When infinite-layer CaCuO2 (under uniaxial strain of -1% in the [100] direction) is calculated with r2SCAN, the softest optical mode frequency at q = 0 (negative if unstable) is 137.7 cm^-1.

When Ti2TaVGe2 in P-4m2 is calculated with HSE06, the softest optical mode frequency at q = 0 (negative if unstable) is 114.0 cm^-1.